Calculated properties

According to r2SCAN on HSE06 geometries, Al incorporated on the Si sublattice paired with Al incorporated on the Si sublattice (Al_Si–Al_Si) in 3C-CSi (space group F-43m) (3C polytype, charge -1, spin 1/2, about C2v symmetry, nucleus: Si with 4 C at 1.83 to 1.89 Å, 1.83 Å from the atom with the most spin, mean of 2 alike) (remark: the isotropic part lacks core polarization) has a ²⁹Si isotropic hf coupling (A_xx + A_yy + A_zz)/3 of 19.8 MHz and a ²⁹Si anisotropic hyperfine parameter b (with A∥ = a + 2b) of -0.19 MHz.